DFT results

At the r²SCAN level, A15 Ti₃Pt shows an average spin moment per Ti atom including induced moments of 0.53 μ_B.

According to r2SCAN+U, RbCuFe(PO₄)₂ (#14) has an average spin moment per Cu atom including induced moments of 1 μ_B and an average spin moment per Fe atom including induced moments of 5 μ_B.

At the r2SCAN+U+rVV10 level, K₂MnVBr₆ (#14) shows an average spin moment per Mn atom including induced moments of 5 μ_B and an average spin moment per V atom including induced moments of 3 μ_B.

At the r2SCAN+U level, NaFeGe2O6 (C2/c) shows an average spin moment per Fe atom including induced moments of 5 μ_B.

According to r²SCAN, NbNi₄Pt (#216) has an average spin moment per Ni atom including induced moments of 0.25 μ_B.

According to r²SCAN, V₂MoO₆ (#136) has an average spin moment per V atom including induced moments of 1.99 μ_B.

According to r2SCAN+U, K₃V₂MoO₈ (#164) has an average spin moment per Mo atom including induced moments of 3 μ_B.

According to r2SCAN+U, CoFeO(BO3) warwickite (Pnma) has an average spin moment per Co atom including induced moments of 3 μ_B and an average spin moment per Fe atom including induced moments of 5 μ_B.